Computed values

## Ru2PbSrO6 (space group Amm2, no. 38), (001) plane strained biaxially by +0.8%
DFT (PBEsol) results
average volume per atom: 12.1 Å³ per atom

## SnRb2Br4Cl2 (space group I4/mmm, no. 139)
hybrid DFT (HSE06) results
calculated electronic band gap: 2.49 eV

## GaInBSb3 (space group Cm, no. 8), uniaxial strain ∥ [010]: -1%
DFT (PBE) results
cell parameter a: 22.93 Å
lattice parameter b: 4.155 Å
unit-cell parameter c: 6.892 Å
D_calc: 5.671 g/cm³
avg. NN distance r_NN: 2.518 Å
shortest bond length from In to its first coordination sphere: 2.772 Å

## Ba2ZnAsBi (space group Ima2, no. 46), uniaxial strain ∥ [100]: +1.6%
DFT (PBE) results
strain energy per atom: 1.464 meV atom⁻¹
uniaxial stress (+ tensile, − compressive): 0.867 GPa